First-principles data

Q: What does PET-OMat-S (machine-learned potential) give for Rh5Cu (P4/mmm)?
A: The cell volume per atom is 14 Å³ per atom.

Task: estimate the r2SCAN result for orthorhombic CuSbS (Pnma, no. 62) (remark: without LO-TO splitting).
Answer: maximum zone-center phonon frequency (no LO-TO splitting) 334 cm^-1